Calculated properties

Compound & Functional & r(C-Cl), leaving ligand, reactant geometry [Å] & Overall Wiberg-Mayer bond order between the leaving ligand and the rest of the complex & Relaxed bond stiffness (inverse compliance) of the bond being cleaved [N/m] & Bader charge of the leaving ligand in the reactant [e] & Electronic dissociation energy to unrelaxed fragments [kJ mol⁻¹] \\
\hline
gas-phase reaction CCl2 → CCl + Cl & PBE0-D3(BJ) & 1.708 & 1.35 & 299 & -0.15 & 338 \\
gas-phase reaction CH3Cl → CH3 + Cl & PBE0-D3(BJ) & 1.774 & 1.01 & 321 & -0.28 & 393 \\